Calculated properties

Q: What does r2SCAN give for cubic Y3Fe4Si4 in I-43m, #217?
A: The volume is 17.1 Å³ per atom.

Task: estimate the r2SCAN result for rhombohedral Sc2Mn2Ni15 in R-3m, #166.
Answer: volume 12.1 Å³ per atom

Task: estimate the r2SCAN+rVV10 result for tetragonal Sr4Pt3Bi8 in P-4m2, #115.
Answer: reflectance (450 nm) 37 %, reflectance (550 nm) 53 %, reflectance (633 nm) 67 % and reflectance (650 nm) 68 %

Task: estimate the r2SCAN result for tetragonal La2Zn5Al3 in P-4m2, #115.
Answer: width of hyperbolic range 0.00 eV and mean interband ε2 from 800 to 2500 nm 31

Task: estimate the r2SCAN result for monoclinic TiRh2P12 in C2/c, #15.
Answer: volume 15.8 Å³ per atom

Task: estimate the r2SCAN result for AgPtAsS2 in Cmc21.
Answer: bulk over shear modulus 4.10, longitudinal sound speed 4.22 km/s, transverse sound speed 1.81 km/s, mean sound speed 2.05 km/s, Debye temperature 227 K and minimum lattice thermal conductivity 0.60 W/(m K)

Q: What does r2SCAN+rVV10 shifted to the HSE06 gap give for K3CeAc2S6 in C2/m?
A: The refractive index at 589 nm (perpendicular to the ab plane) is 1.94, the refractive index at 589 nm (along b) is 2.03 and the refractive index at 589 nm (along a) is 2.03.

Task: estimate the r2SCAN+rVV10 result for Nd6RuBr10 in P-1 (remark: 4f levels left out).
Answer: energy above hull 0.0 meV/atom, density 5.16 g/cm³ and net moment without 4f moments 0.00 μB per formula unit

Q: What does r2SCAN give for hexagonal Hf3Rh2Zn3 in P-62m, #189?
A: The mean Bader basin volume (Hf) is 14.3 Å³, the mean Bader basin volume (Rh) is 21.1 Å³ and the mean Bader basin volume (Zn) is 18.2 Å³.

Task: estimate the r2SCAN result for monoclinic NaLu(SeO4)2 in C2/m, #12.
Answer: electron mass (along b) 0.46 m_e, electron mass (at 8° from the normal to the bc plane) 0.64 m_e and electron mass (at 8° from c) 0.72 m_e

Q: What does r2SCAN give for cubic Pd3HgH in Pm-3m, #221?
A: The absorption of a small sphere in water (400 to 700 nm) is 19 μm²/μm³ and the absorption of a small sphere in water (700 to 1350 nm) is 6.1 μm²/μm³.

Q: What does r2SCAN give for YTaRu2 in P4/mmm?
A: The bulk modulus is 175 GPa.

Task: estimate the r2SCAN result for trigonal VRuGe in P-3m1, #164.
Answer: colour CIELAB (L*) 78, colour CIELAB (a*) 2, colour CIELAB (b*) -2 and colour CIELAB (C*) 2

Task: estimate the r2SCAN result for tetragonal Zr2Ru5SiB2 in P4/mbm, #127.
Answer: absorption of a small sphere in water (400 to 700 nm) 7.8 μm²/μm³ and absorption of a small sphere in water (700 to 1350 nm) 4.6 μm²/μm³

Task: estimate the r2SCAN+rVV10 result for monoclinic Na2BiInSe4 in P2/m, #10.
Answer: theoretical least direct gap with spin-orbit coupling 1.58 eV

Q: What does r2SCAN give for monoclinic AgAl2O2(PO4) in C2/c, #15?
A: The volume is 11.9 Å³ per atom.

Q: What does r2SCAN give for tetragonal HfZr3Rh2 in P4mm, #99?
A: The reflectance (450 nm) is 54 %, the reflectance (550 nm) is 59 %, the reflectance (633 nm) is 58 % and the reflectance (650 nm) is 58 %.

Q: What does r2SCAN+rVV10 shifted to the HSE06 gap give for trigonal KMgInCl6 in P-31c, #163?
A: The onset of direct absorption at 1 per μm is 5.46 eV, the theoretical onset above band gap is 0.06 eV, the onset of direct absorption at 10 per μm is 5.68 eV, the direct absorption at 589 nm is 0.00 per μm and the efficiency of an ideal solar cell 0.5 μm thick by direct absorption is 0.0 %.

Q: What does r2SCAN give for tetragonal Nb4Ru4Ir5 in I4/m, #87?
A: The resistivity times mean free path along worst axis is 22.1 ×10⁻¹⁶ Ω m².

Task: estimate the r2SCAN result for tetragonal Sr2Cu4GeSb3 in P-4m2, #115.
Answer: wavelength (dip in reflectance) 580 nm and reflectance (dip in reflectance) 34 %

Task: estimate the r2SCAN result for FeCo2 in I4/mmm.
Answer: absorption of a small sphere in water (400 to 700 nm) 15 μm²/μm³ and absorption of a small sphere in water (700 to 1350 nm) 5.5 μm²/μm³

Task: estimate the r2SCAN+rVV10 result for monoclinic C5H3ClCuNS in P2_1/c, #14.
Answer: mean electron mass 3.70 electron masses

Task: estimate the r2SCAN result for tetragonal VMoNi in P4/nmm, #129.
Answer: unscreened plasma energy of free electrons 4.44 eV, least unscreened plasma energy over polarisations 4.21 eV, lowest plasmon 12.47 eV, sunlight absorbed by an opaque piece 35 %, daylight through a 10 nm film 10 % and width of hyperbolic range 0.00 eV

Q: What does r2SCAN shifted to the HSE06 gap give for Dion–Jacobson RbLaNb2O7 in Imma, #74?
A: The refractive index at long wavelengths is 2.02, the electronic permittivity is 4.07, the refractive index at 589 nm is 2.07, the birefringence at long wavelengths is 0.034, the birefringence at 589 nm is 0.025 and the Abbe number is 29.

Task: estimate the r2SCAN result for Sr4RhTi3O12 in C2/m.
Answer: volume 11.9 Å³ per atom

Q: What does r2SCAN+rVV10 give for C6H5N5 in Cc?
A: The mean Bader basin volume (C) is 9.4 Å³, the mean Bader basin volume (H) is 4.9 Å³ and the mean Bader basin volume (N) is 13.7 Å³.

Q: What does r2SCAN+rVV10 shifted to the HSE06 gap give for C10H10BrO5P in P-1?
A: The refractive index at 589 nm (at 42° from b) is 1.56, the refractive index at 589 nm (at 40° from a) is 1.83 and the refractive index at 589 nm (at 44° from c) is 2.35.

Q: What does r2SCAN give for orthorhombic Ba3SrAg4 in Pmm2, #25?
A: The nearest neighbours (Ag–Ag) is 2.93 Å, the nearest neighbours (Sr–Ag) is 3.34 Å and the nearest neighbours (Ba–Ag) is 3.44 Å.

Task: estimate the r2SCAN result for triclinic RbSb2(PO4)(SO4)2 in P-1, #2.
Answer: electron density of states mass 2.8 m_e, effective density of conduction states at 300 K 1.2e+20 per cm³, distance to the next conduction band 0.03 eV, hole mass 3.9 m_e, hole density of states mass 6.5 m_e and effective density of valence states at 300 K 4.2e+20 per cm³

Q: What does r2SCAN give for Sr4AuSn in C2/c?
A: The volume is 39.5 Å³ per atom.

Q: What does r2SCAN give for ThAs in Pm-3m?
A: The sizes of spin moments (with spin-orbit coupling, Th) is 0.24 μB and the net spin moment (with spin-orbit coupling) is 0.50 μB per formula unit.

Task: estimate the r2SCAN+U+rVV10 result for monoclinic NaIn2CrCl6 in P2_1/c, #14.
Answer: electrons per atom (filled shells, In 5s) 1.9, band centre from the valence band top (filled shells, In 5s) -1.77 eV, electrons per atom (filled shells, In 5p) 0.7, electrons per atom (filled shells, Cr 3d) 4.4, band centre from the valence band top (filled shells, Cr 3d) -3.05 eV and electrons per atom (filled shells, Cl 3p) 5.5